First-principles data

At the HSE06 level, stillwellite-type SrBPO₅ (213̄0) (O (out of SrPO) termination above O, SrP (out of Sr₂BP₂O₂), O (out of 3 O), O (out of BO₂), O (out of SrPO), O, SrBP (out of Sr₂BP₂O₂), BO₂ (out of BO₃), O, 3 O, O, BO (out of BO₂) and SrPO, from the bulk band edges) shows an IP of 8.1 eV.

At the r²SCAN+rVV10 level, the (210) surface of Cs3SbS3 (P213) (ending in Cs over 2 S, from the bulk band edges) shows an IP of 4.1 eV.

At the r2SCAN level, the (10-11) surface of LaInO3 (P63/mmc) (ending in half a plane of La over 2 O, from the bulk band edges) shows an IP of 4.9 eV.

At the HSE06 level, orthorhombic BeSiN₂ (100) (Pna2₁) (BeSiN₂ termination above BeSiN₂, from the bulk band edges) shows an IP of 7.4 eV.

According to HSE06, Cu₄TiTe₄ (112) (I4̄2m) (Cu termination above 2 Cu, Cu and 4 Te, from the bulk band edges) has an IP of 5.5 eV.

According to HSE06, Cu₂ZrTe₂Se (401̄) (C2/m) (Te termination above Cu and Te, from the bulk band edges) has an IP of 4.9 eV.

At the HSE06 level, NaUP₃O₁₁ (010) (P2₁/c) (NaO termination above 2 O, from the bulk band edges) shows an IP of 8.6 eV.

According to HSE06, the (110) surface of AgAlTeSe (Cc) (ending in Ag over Te and Ag, from the bulk band edges) has an IP of 5.7 eV.

At the HSE06 level, BaAgScSe₂S (001) (Cmcm) (half a layer of BaAgS termination above Se, from the bulk band edges) shows an IP of 4.4 eV.

At the HSE06 level, MoO₂(NO₃)₂ (101̄) (P2₁/c) (half a layer of O termination above N, 2 O, O, Mo, O, half a layer of O and 2 O, from the bulk band edges) shows an IP of 9.4 eV.

According to HSE06, ZnMo₂O₄ (100) (Fd3̄m) (Zn termination above Mo₂O₄, from the bulk band edges) has an IP of 4.8 eV.

According to r2SCAN, the (001) surface of LiYSiO4 (P21/c) (ending in O over O and Li, from the bulk band edges) has an IP of 7.9 eV.